Calculated properties

formula; system; method; remark; initial-state contribution to the defect-induced O 1s binding-energy shift of an atom 3.9 Å from the defect's center [eV]
ZrO2/SiO2 on Si(001); "O vacancy (charge 0; 2.2 Å into the amorphous SiO2 from the Si/SiO2 interface at the channel's upper face; nearest its centre are Si at 1.2 Å, Si at 1.4 Å and O at 2.2 Å) in a stack"; PBEsol on HSE06 geometries; "atoms' shifts narrowly missed their lab check; one small model of the interface"; 0.00